We ran r2SCAN on the W2N (fcc metal with ordered N in half of its octahedral holes)(001) / bcc W(110) junction (listed from the bottom up, matched at 3:8 surface cells, strained by up to 2.3%, each crystal's close-packed rows turned from the last one's by 8°) (remark: an idealized interface; a lower structure may exist) and found that its net Bader charge per area of the lower W2N is -0.4 e/nm² and its net Bader charge per area of the upper W is 0.4 e/nm².